Simulation summary

HSE06 gives C on O's site next to C on O's site in HfO2 (space group Pca21) (charge +1, spin 1/2, on the O site with 4 Hf at a mean 2.18 Å and the O site with 4 Hf at a mean 2.18 Å, about C1 symmetry, nucleus: Hf with 5 O at 2.03 to 2.22 Å and 2 C at 2.23 to 2.26 Å, 2.23 Å from the atom with the most spin) (remark: hardly checked against measurements for such a metal; the electron may be partly the host's own; the orbital term is left out, and may be large; the isotropic part lacks core polarization) a ¹⁷⁷Hf isotropic hyperfine parameter a_iso of -27.1 MHz and a ¹⁷⁷Hf dipolar HFC A_dip (A∥ = A_iso + 2A_dip) of 9.56 MHz.